DFT results

When the La2Pt3GaSi4 (121) surface (#72) is calculated with r²SCAN, the E_surf is 1.38 J m-2.
We ran GGA-PBEsol on LaPdIn5 (P4/mmm) and found that its elastic shear modulus is 34 GPa and its elastic modulus is 88 GPa.
We ran r²SCAN on HfTi2C3 (#71) and found that its elastic shear modulus is 187 GPa and its elastic modulus is 450 GPa.
We ran r2SCAN+rVV10 on the SrGd2O4 (001) surface (#62) and found that its ionisation energy is 5.19 eV.
When Sr7Cu16TiO24 (#8) is calculated with r²SCAN, the formation enthalpy is -1.51 eV per atom.
When a neutral S vacancy in NaSbS2 (C2/m) (S-rich) is calculated with r²SCAN, the E_f is 1.88 eV.
We ran G0W0 from r2SCAN (with r2SCAN's spin-orbit coupling added) on Al2Te2S (Pmmn) and found that its calculated smallest direct gap from G0W0 with spin-orbit coupling is 3.33 eV and its calculated G0W0+SOC direct–fundamental gap difference is 0.38 eV.
When K2ZnSe2 (#72) is calculated with DD-r2SCANH with spin-orbit coupling, the DD-r²SCANH Eg(min. direct) − Eg(fundamental) is 0.00 eV.
We ran r²SCAN on YMn2GeSi (#107) and found that its elastic shear modulus is 60 GPa and its elastic modulus is 147 GPa.
We ran r²SCAN on Ca2GeO4 (#62) and found that its donor level depth EC − ED (hydrogenic model) is 147.6 meV, its orbit radius of a donor electron in the hydrogenic model is 6.47 Å and its static permittivity εs in the screened Coulomb potential of a point charge is 7.8.
When the MgZnSe2 (112) surface (#115) is calculated with r2SCAN+rVV10, the E_surf is 0.58 J m-2.
We ran r2SCAN+rVV10 on stannite Ag2CdGeSe4 (#121) and found that its ρ_calc is 5.72 g/cc, its energy above the lowest-energy combination of other phases is 21 meV atom⁻¹ and its cohesion energy is 3.15 eV per atom.
We ran r2SCAN+rVV10 on CsBiZnTe3 (#63) and found that its volume is 36.3 Å3/atom.
We ran the study of doping limits (r2SCAN, against HSE06's band edges) on Tl2ZnSnTe4 (#121) and found that its depth of the n-type pinning level below the bottom of the conduction band is 0.23 eV.
We ran r²SCAN on the Hf5Si4 (110) surface (#92) (remark: on (110), next to Hf and Si) and found that its adsorption energy ΔE_ads of H2 dissociated into neighboring fragments, calculated with r2SCAN is -1.51 eV.
We ran r2SCAN+rVV10 on the (010) surface of CdTa2O6 (Pbcn) and found that its ionisation energy is 7.90 eV.
We ran HSE06 on Cd15Be8ZrO24 (#1) and found that its calculated Eg is 0.00 eV.
We ran r²SCAN on Th5NiBi3 (#193) and found that its volume is 29.2 Å3/atom.
We ran r2SCAN+rVV10 on ZnAl2Se4 (I-4) and found that its formation enthalpy is -0.98 eV per atom.
We ran r2SCAN+rVV10 on Y3Cu4Ge4 (#71) and found that its magnetic moment is 0.00 μB per atom.
We ran r²SCAN on the Mg7Ta16VO48 (010) surface (#69) (remark: may be polar) and found that its E_surf is 1.24 J m-2.
When YAu2Al3 (#12) is calculated with r²SCAN, the magnetic moment is 0.00 μB per atom.
We ran r2SCAN+rVV10 on AgCr(SO4)2 (C2/m) and found that its site magnetic moment (max.) is 2.40 Bohr magnetons, its μ0M is 0.00 T and its ferromagnetic stabilization energy relative to the lowest competing magnetic order is -4 meV per magnetic atom.
When the PtCr2O8 (0001) surface (#147) (no spin) is calculated with r2SCAN+rVV10, the E_surf is 0.16 J m-2.